Simulation summary

We ran PBE0-D3(BJ)//ωB97X-D3(BJ) on the gas-phase dissociative electron attachment e⁻ + HfCl2Br2 → HfCl2Br⁻ + Br (remark: not checked against measurements) and found that its thermochemical threshold energy at 0 K is 3.30 eV.
We ran r²SCAN on an In atom (bonded to 5 O; 3.52 Å from the defect) at an O vacancy holding one H (charge -1; as H on metal; the missing O was bonded to 4 In; nearest metals In at 2.0 Å, In at 2.1 Å, In at 2.2 Å, In at 2.8 Å and Ga at 3.3 Å) in amorphous In-Ga mixed oxide with a molar In-to-Ga ratio of 1:2 (remark: not checked against measurements; a learned potential made the glass; metals trap two of the electrons, and in HSE06 such forms are almost never as stable as charge +1; without the cell's charged background, about 0.2 eV higher per unit of positive charge; with the core hole its sign may differ) and found that its initial-state In 1s binding-energy shift (relative to its element's mean in the defect-free film) is -0.21 eV and its initial-state In 1s binding-energy shift (relative to the same atom without the defect) is -0.07 eV.
When the reaction NH3(g) → NH2* + H* (dissociative adsorption) at two neighbouring atoms of a step's edge (bare Si and bare Si) on otherwise hydrogen-terminated 4H-SiC(0001̄) surface with steps one bilayer high (2.62 nm² cell) is calculated with ωB97M-V//r2SCAN+rVV10 (remark: r2SCAN+rVV10 missed its lab check on barriers; a spin crossing wasn't calculated; a structure isn't fully relaxed; its electronic state is in doubt), the transition-state energy (relative to the separated reactants) is -1.47 eV.
When the gas-phase dissociation IrCp(C2H4) → Ir(C2H4) + Cp is calculated with B2GP-PLYP-D3(BJ)//ωB97X-D3(BJ) (remark: not checked against measurements), the bond dissociation energy at 0 K is 4.05 eV.
We ran optB88-vdW//rev-vdW-DF2 on the dissociation of Al(N(CH₃)₂)2(Cp)* into Al(N(CH₃)₂)(Cp)* and N(CH₃)₂* on Al/Rh-terminated RhAl(110) (remark: the same calculation in rev-vdW-DF2 missed its lab check) and found that its activation barrier from the adsorbed reactant is 0.55 eV and its energy of the transition state relative to the gas-phase reactant is -2.16 eV.
When the Os adatom on CsCl-structured OsAl(100) with Al termination (ideal cut, lowest-energy termination) is calculated with PBEsol (remark: not checked against measurements), the effective formation energy (against the bulk, stoichiometric crystal at 300 °C) is 2.17 eV.
We ran PBE0-D3(BJ)//ωB97X-D3(BJ) on the gas-phase dissociation InMe(NCO) → InMe + NCO (remark: not checked against measurements) and found that its bond dissociation energy at 0 K is 2.65 eV.
When interstitial hydrogen in amorphous indium gallium zinc oxide (In:Ga:Zn = 1:3:6) (charge -1, with H bonded to Zn at 1.62 Å, Zn at 1.83 Å, and 2.60 Å from the nearest O) is calculated with r²SCAN (remark: a learned potential made the glass; this method's wavenumbers just missed their lab check), the highest harmonic wavenumber of H is 1535 cm-1 and the Bader charge of H is -0.44 e.